Simulation summary

DFT-HSE06 run on D022 Pt3V, Au-for-Pt substitution (Au_Pt) (site 1 of 2), substituted fraction x = 1/24 finished: density of states within about 0.4 eV of the Fermi level = 0.533 states/eV per atom, spin polarisation near the Fermi level = 32.63 %, net spin moment of the cell = 10.59 μB, largest spin moment on one atom = 1.895 μB
DFT (LDA) run on AgBaO2 [P4/mmm, tetragonal], Ca-for-Ba substitution (Ca_Ba), 25% Ca-doped finished: density of states within about 0.4 eV of the Fermi level = 0.215 states/eV per atom
DFT-PBEsol run on Ba8V7O22 [R-3m] (remark: doubtful: the average over energy may be far from the value at the Fermi level itself, and can even change the other way) finished: density of states within about 0.4 eV of the Fermi level = 0.341 states/eV per atom
r2SCAN+rVV10 run on CrIn2Se4 [Imma] finished: density of states within about 0.4 eV of the Fermi level = 0.293 states/eV per atom, spin polarisation near the Fermi level = 43.12 %, largest spin moment on one atom = 3.525 μB
DFT-r2SCAN run on TiMo3Se8 [P-6m2], I substituting for Se (site 2 of 4), 1 in 24 finished: density of states within about 0.4 eV of the Fermi level = 0.298 states/eV per atom
DFT-HSE06 run on ZrPdF6 [R-3, rhombohedral], neutral vacancy on the Zr sublattice (V_Zr), 32-atom supercell finished: density of states within about 0.4 eV of the Fermi level = 0.398 states/eV per atom
rVV10+SOC run on MgLa2Si2 [P4/mbm], Ce substituting for La, 1 in 12 finished: density of states within about 0.4 eV of the Fermi level = 0.726 states/eV per atom, net spin moment of the cell = 0.004 μB, largest spin moment on one atom = 0.006 μB
DFT-PBEsol run on AlMn3Nb2 [P63/mmc, hexagonal] finished: density of states within about 0.4 eV of the Fermi level = 1.185 states/eV per atom, spin polarisation near the Fermi level = 37.96 %, shear modulus (Hill average) = 60.56 GPa, Young's modulus (Hill average) = 166.4 GPa, elastic constant C11 = 290.6 GPa, elastic constant C12 = 224.3 GPa
DFT-PBEsol run on CV2 [P-3m1, trigonal], Bi-for-vanadium substitution (Bi_V), 8.33% Bi-doped finished: density of states within about 0.4 eV of the Fermi level = 0.579 states/eV per atom
BEEF-vdW run on Sc7As2Te2 [Imm2, orthorhombic], neutral vacancy on the Te sublattice (V_Te) (7-fold site), 33-atom supercell (remark: doubtful: the average over energy may be far from the value at the Fermi level itself, and can even change the other way) finished: density of states within about 0.4 eV of the Fermi level = 1.072 states/eV per atom
LDA (VWN) run on Ta2CrRu [Fm-3m], Au substituting for Ru, 1 in 8 finished: density of states within about 0.4 eV of the Fermi level = 0.538 states/eV per atom
DFT-PBEsol run on HfPt2Ag [P4/mmm], neutral Pt-on-Hf antisite, 32-atom cell finished: density of states within about 0.4 eV of the Fermi level = 0.325 states/eV per atom
DFT-HSE06 run on MoNb5Ti2 [I4/mmm, tetragonal], Ta-for-Nb substitution (Ta_Nb) (8-fold site), 10% Ta-doped finished: density of states within about 0.4 eV of the Fermi level = 1.124 states/eV per atom
DFT-HSE06 run on Sn5Ag [Fmmm, orthorhombic], neutral vacancy on the Sn sublattice (V_Sn) (site 2 of 3), 24-atom supercell finished: density of states within about 0.4 eV of the Fermi level = 0.389 states/eV per atom
TM run on Ta3HfC4 [Cmmm, orthorhombic], neutral vacancy on the Ta sublattice (V_Ta) (site 1 of 2), 32-atom supercell finished: density of states within about 0.4 eV of the Fermi level = 0.233 states/eV per atom
DFT-r2SCAN run on tetragonal IrV, Co-for-vanadium substitution (Co_V), substituted fraction x = 1/16 finished: density of states within about 0.4 eV of the Fermi level = 0.931 states/eV per atom, spin polarisation near the Fermi level = 1.27 %, net spin moment of the cell = 3.94 μB, largest spin moment on one atom = 1.597 μB
DFT-PBEsol run on tr6-calcium disilicide, Sc-for-Ca substitution (Sc_Ca), substituted fraction x = 1/8 finished: density of states within about 0.4 eV of the Fermi level = 0.264 states/eV per atom
HSEsol run on Sc4P3Se [Pm-3m, cubic] finished: density of states within about 0.4 eV of the Fermi level = 0.172 states/eV per atom, shear modulus (Hill average) = 75.53 GPa, Young's modulus (Hill average) = 183.9 GPa, elastic constant C11 = 247.6 GPa, elastic constant C12 = 38.95 GPa, elastic constant C44 = 60.71 GPa
optB86b-vdW run on hexagonal vanadium disilicide finished: density of states within about 0.4 eV of the Fermi level = 0.468 states/eV per atom
DFT-r2SCAN run on Nb2Pd9Bi [P4/mmm], neutral Pd vacancy (site 4 of 4), 24-atom cell finished: density of states within about 0.4 eV of the Fermi level = 0.672 states/eV per atom
DFT-HSE06 run on MoW5Ta [Fmm2, orthorhombic], vanadium-for-W substitution (site 1 of 5), 5% V-doped finished: density of states within about 0.4 eV of the Fermi level = 0.354 states/eV per atom
LDA (VWN) run on D022 niobium trialuminide [I4/mmm, tetragonal], In-for-Al substitution (In_Al) (site 2 of 2), 6.67% In-doped finished: density of states within about 0.4 eV of the Fermi level = 0.189 states/eV per atom
r2SCAN+D3(BJ)-ATM+SOC run on Cu2TaTiGe4 [P4mm, tetragonal] finished: density of states within about 0.4 eV of the Fermi level = 0.230 states/eV per atom
DFT (LDA) run on Ga3PdPt4Sr2 [P-4m2, tetragonal], Zn-for-Ga substitution (Zn_Ga) (8-fold site), substituted fraction x = 1/12 finished: density of states within about 0.4 eV of the Fermi level = 0.421 states/eV per atom
TASK run on PtGaAl4 [I41/amd] finished: density of states within about 0.4 eV of the Fermi level = 0.203 states/eV per atom
MS-PBEl run on Ag5Pd3 [Cmmm, orthorhombic] finished: density of states within about 0.4 eV of the Fermi level = 0.442 states/eV per atom
HISS run on Fr3As [P63/mmc, hexagonal], neutral H at an interstitial site (H_i), 24-atom supercell (remark: doubtful) finished: density of states within about 0.4 eV of the Fermi level = 0.834 states/eV per atom
DFT-PBEsol run on Zr3Nb3C2N4 [P4mm], Pb substituting for Nb (site 1 of 3), 1 in 12 finished: density of states within about 0.4 eV of the Fermi level = 0.337 states/eV per atom
DFT-HSE06 run on AlIrTh [P31m, trigonal], Ru-for-Ir substitution (Ru_Ir) (next to 3 Al and 6 Th), substituted fraction x = 1/9 finished: density of states within about 0.4 eV of the Fermi level = 0.480 states/eV per atom
r2SCAN+SOC run on WTa5CN5 [Pm, monoclinic], S-for-N substitution (S_N) (site 1 of 5), substituted fraction x = 1/10 finished: density of states within about 0.4 eV of the Fermi level = 0.228 states/eV per atom
BEEF-vdW run on Ca2AgIn8 [P4/mmm], Si substituting for In (site 2 of 3), 1 in 32 finished: density of states within about 0.4 eV of the Fermi level = 0.445 states/eV per atom
HISS run on CoZr2 [I4/mcm, tetragonal], Hf-for-Zr substitution (Hf_Zr), substituted fraction x = 1/16 finished: density of states within about 0.4 eV of the Fermi level = 0.675 states/eV per atom